PbC10N2H8Br2 [C2/m] by r²SCAN+rVV10 shifted to the HSE06 gap => threshold energy for direct absorption of 1 per micrometer 3.20 eV, theoretical absorption onset relative to the band gap 0.18 eV, threshold energy for direct absorption of 10 per micrometer 4.26 eV, direct optical absorption coefficient α at λ = 589 nm 0.00 per μm, ideal solar conversion efficiency of a 0.5 micron thick PV cell without phonon-assisted absorption 1.6 %
Ba3Mn2V4O14F2 [C2/m] by r²SCAN+U shifted to the HSE06 gap => threshold energy for direct absorption of 1 per micrometer 3.99 eV, theoretical absorption onset relative to the band gap 0.07 eV, threshold energy for direct absorption of 10 per micrometer 4.02 eV, direct optical absorption coefficient α at λ = 589 nm 0.00 per μm, ideal solar conversion efficiency of a 0.5 micron thick PV cell without phonon-assisted absorption 0.0 %
RbNaHfBr6 (rubidium sodium hafnium bromide) [P-31c] by r²SCAN+rVV10 shifted to the HSE06 gap => threshold energy for direct absorption of 1 per micrometer 4.74 eV, theoretical absorption onset relative to the band gap 0.04 eV, threshold energy for direct absorption of 10 per micrometer 4.82 eV, direct optical absorption coefficient α at λ = 589 nm 0.00 per μm, ideal solar conversion efficiency of a 0.5 micron thick PV cell without phonon-assisted absorption 0.0 %
BaB2O3(OH)2 [P2/c] by r²SCAN shifted to the HSE06 gap => threshold energy for direct absorption of 1 per micrometer 7.64 eV, theoretical absorption onset relative to the band gap 0.94 eV, threshold energy for direct absorption of 10 per micrometer 8.23 eV, direct optical absorption coefficient α at λ = 589 nm 0.00 per μm, ideal solar conversion efficiency of a 0.5 micron thick PV cell without phonon-assisted absorption 0.0 %
Co3O3(PO4) [R3m] by r²SCAN+U shifted to the HSE06 gap => threshold energy for direct absorption of 1 per micrometer 2.97 eV, theoretical absorption onset relative to the band gap 0.05 eV, threshold energy for direct absorption of 10 per micrometer 3.29 eV, direct optical absorption coefficient α at λ = 589 nm 0.00 per μm, ideal solar conversion efficiency of a 0.5 micron thick PV cell without phonon-assisted absorption 5.0 %
layered perovskite K2SrTa2O7 by r²SCAN shifted to the HSE06 gap => threshold energy for direct absorption of 1 per micrometer 4.80 eV, theoretical absorption onset relative to the band gap 1.19 eV, threshold energy for direct absorption of 10 per micrometer 5.30 eV, direct optical absorption coefficient α at λ = 589 nm 0.00 per μm, ideal solar conversion efficiency of a 0.5 micron thick PV cell without phonon-assisted absorption 0.0 %
K2Pb(SO4)2 [R-3m] by r²SCAN shifted to the HSE06 gap+SOC => threshold energy for direct absorption of 1 per micrometer 5.59 eV, theoretical absorption onset relative to the band gap 0.25 eV, threshold energy for direct absorption of 10 per micrometer 5.59 eV, direct optical absorption coefficient α at λ = 589 nm 0.00 per μm, ideal solar conversion efficiency of a 0.5 micron thick PV cell without phonon-assisted absorption 0.0 %
Ba2CuMgSb2F14 [P-1] by r²SCAN shifted to the HSE06 gap => threshold energy for direct absorption of 1 per micrometer 6.61 eV, theoretical absorption onset relative to the band gap 2.76 eV, threshold energy for direct absorption of 10 per micrometer 7.41 eV, direct optical absorption coefficient α at λ = 589 nm 0.00 per μm, ideal solar conversion efficiency of a 0.5 micron thick PV cell without phonon-assisted absorption 0.0 %